According to rSCAN, rhombohedral TiW [R-3m] (remark: doubtful: it includes the strain energy of another functional's geometry) has a structural energy difference relative to the R3 form of 235.0 meV/atom.